| crystal | system | theory | remark | result |
|---|---|---|---|---|
| amorphous ternary oxide containing indium and gallium in a mole ratio of 2 to 1 | In atom (bonded to 6 O at 2.07 to 2.36 Å), defect-free, quenched sample 7 | r2SCAN with semicore states | such values missed their lab check, which had only other elements; a learned potential made the glass | ¹¹⁵In NMR quadrupolar coupling parameter C_Q 330 MHz |
| amorphous ternary oxide containing indium and zinc in a mole ratio of 2 to 1 | In atom (neighbours O at 2.03, 2.08, 2.14 and 2.51 Å; H at 1.78 Å; nearest metal Zn at 2.94 Å; 1.78 Å from the defect) at an O vacancy holding one H (charge +1; as H on metal; the missing O was bonded to 3 In; nearest metals In at 2.0 Å, In at 2.3 Å, In at 3.4 Å, In at 3.6 Å and In at 3.8 Å) | LAK on r2SCAN geometries | such values missed their lab check, which had only other elements; a learned potential made the glass | ¹¹⁵In NMR quadrupolar coupling parameter C_Q -207 MHz; η_Q 0.57 |